First-principles data

Task: estimate the optB86b-vdW on r²SCAN geometries result for Ga diffusion by exchange with a vacancy in niobium subnitride (Nb2N) in P-31m (on the Nb sublattice, in a pair with one Nb vacancy) (remark: not checked against measurements).
Answer: solute-vacancy binding energy (positive if they attract) 0.43 eV

Task: estimate the optB86b-vdW on r²SCAN geometries result for Al diffusion by exchange with a vacancy in dipalladium silicide (Pd2Si) in P-62m (on the Pd sublattice, in a pair with one Pd vacancy) (remark: not checked against measurements).
Answer: solute-vacancy binding energy (positive if they attract) 0.17 eV